When CoNiFeCu in #31 ((2+2) SL) is calculated with EAM (force field), the B0 is 139 GPa. We ran r2SCAN meta-GGA on rutile germanium oxide in #136 (remark: doubtful: two programs disagree under PBEsol) and found that its B0 is 255 GPa. In the lab, GeO2 (P42/mnm) shows a bulk modulus of 250 GPa (rutile type). When Ir2Pb3 in P-3m1 is calculated with PET-OMAD-S (machine-learned potential), the B0 is 107 GPa. We ran MACE-MPA-0 (machine-learned potential) on TiNbCoNiCu2 in #156 ((1+1) SL) and found that its B0 is 163 GPa.